HISS run on AlGa3P3Sb in No. 160, cell parameters taken from Ga3AlAs3Sb finished: calculated lowest direct bandgap = 0.842 eV
DFT-LDA run on BaPtAlSn2 in Imm2, on the lattice of BaPtInSn2 finished: calculated band-gap energy = 0.00 eV